Simulation summary

## reaction MoO2I2* + Zn* → MoO2I* + ZnI* on the Mo(110) surface
harmonic transition-state theory on optB88-vdW//rev-vdW-DF2 results
remark: the same calculation in rev-vdW-DF2 missed its lab check on barriers; the barrier may be too low, as DFT didn't follow the whole path
log10 of the forward rate constant in s⁻¹ (200 °C, per site at unit coverages): 2.0
log10 of the forward rate constant in s⁻¹ (300 °C, per site at unit coverages): 3.9
log10 of the forward rate constant in s⁻¹ (400 °C, per site at unit coverages): 5.2

## reaction Al(Me-amd)* → Al* + Me-amd* on Ru(0001), Me-amd: N,N'-dimethylacetamidinate
harmonic transition-state theory on r2SCAN+rVV10//rev-vdW-DF2 results
remark: the same calculation in rev-vdW-DF2 missed its lab check on barriers
log10 of the forward rate constant in s⁻¹ (200 °C): 5.6
log10 of the forward rate constant in s⁻¹ (300 °C): 7.1
log10 of the forward rate constant in s⁻¹ (400 °C): 8.2
log10 of the backward rate constant in s⁻¹ (300 °C, per site at unit coverages): 7.6